DFT results

AlGa5PAs2Sb3 [Pm] by DFT (LDA) → mixing energy relative to Ga6PAs2Sb3 and Al6PAs2Sb3 in the Pm structure 8.274 meV/atom